Simulation summary

According to r2SCAN+rVV10, (tert-butylimido)tris(dimethylamido)tantalum adsorbed on pristine W(110) (slab cell with a surface area of 1.13 nm²) has a shortest distance from the molecule's Ta to the surface's W of 2.68 Å, a shortest distance from the molecule's N to the surface's W of 2.01 Å, an adsorption-induced elongation of the molecule's longest-stretched Ta-N bond of 15 % and an adsorbate net charge from Bader analysis of -0.94 e.